## tetragonal La2Ni4Si3P [P4mm]
r²SCAN results
nearest-neighbour Ni–Si distance: 2.30 Å
nearest-neighbour Ni–P distance: 2.31 Å
nearest-neighbour La–Ni distance: 3.10 Å
nearest-neighbour La–Si distance: 3.14 Å

## monoclinic Cu2O(SeO4) [C2/m]
r2SCAN+U results
nearest-neighbour Se–O distance: 1.63 Å
nearest-neighbour Cu–O distance: 1.91 Å

## Sc6Co2Zn [Immm]
r²SCAN results
NN Co–Co separation: 2.20 Å
nearest-neighbour Sc–Co distance: 2.52 Å
nearest-neighbour Sc–Zn distance: 2.81 Å

## tetragonal Ba2Al7Sn [P-4m2]
r²SCAN results
NN Al–Al separation: 2.68 Å
nearest-neighbour Al–Sn distance: 2.78 Å
nearest-neighbour Ba–Al distance: 3.57 Å